Computed values

With r²SCAN, we obtain for SrTe2O6 [Ima2] a volume per atom of 17.4 A^3/atom.